zinc monoxide, palladium substitutional on zinc (Pd_Zn), charge -1, spin 1/2, about Cs symmetry, nucleus: Zn with 4 O at 1.95 to 1.98 Å, 2.96 Å from the atom with the most spin, mean of 2 alike | HSE06 (remark: the isotropic part lacks core polarization) | ⁶⁷Zn isotropic hyperfine interaction A_iso -6.07 MHz | axial component (A∥ − A_iso)/2 of the ⁶⁷Zn hyperfine tensor -0.59 MHz
monoclinic gallia, complex of an iron substitutional on gallium and a zinc substitutional on gallium (Fe_Ga–Zn_Ga), charge +2, spin 3, on the Ga site with 4 O at a mean 1.84 Å and the Ga site with 6 O at a mean 2.00 Å, about C1 symmetry, nucleus: Zn with 4 O at 1.89 to 2.00 Å, part of the defect, 3.3 Å from the atom with the most spin | HSE06 (remark: the ground state is unsure; the isotropic part lacks core polarization) | ⁶⁷Zn isotropic hyperfine interaction A_iso -1.96 MHz | axial component (A∥ − A_iso)/2 of the ⁶⁷Zn hyperfine tensor 0.34 MHz
InGaZnO4 (P2/m), Al on Zn's site next to Li on Zn's site, Ga and Zn ordered in rows, charge +1, spin 1/2, about C1 symmetry, nucleus: Zn with 4 O at 1.96 to 2.04 Å, 2.04 Å from the atom with the most spin | DD-PBE0 on HSE06 geometries (remark: the isotropic part lacks core polarization) | ⁶⁷Zn isotropic hyperfine interaction A_iso -13.3 MHz | axial component (A∥ − A_iso)/2 of the ⁶⁷Zn hyperfine tensor -0.71 MHz